DFT results

- InAl2PAs2 (Imm2): r2SCAN computed energy band gap 1.7 eV